Simulation summary

gas-phase reaction TiCp2Me2 + SiH4 → TiCp2HMe + SiH3Me by ωB97M-V//PBE0-D3(BJ) (remark: not checked against measurements) -> ΔH‡ (298 K), one step, relative to separated reactants 125.2 kJ mol⁻¹, one-step Gibbs activation energy at 298 K and 1 bar with respect to the free reactants 176 kJ mol⁻¹, one-step Gibbs activation energy at 500 K and 1 bar with respect to the free reactants 212 kJ mol⁻¹, one-step Gibbs activation energy at 700 K and 1 bar with respect to the free reactants 248 kJ mol⁻¹
gas-phase reaction GaMe2(StBu) → GaMe2(SH) + Me2C=CH2 by PBE0-D3(BJ) (remark: not checked against measurements) -> single-step barrier height in enthalpy at 298 K 225.5 kJ mol⁻¹, one-step entropy change on activation at 298 K and 1 bar 33 J/(mol K)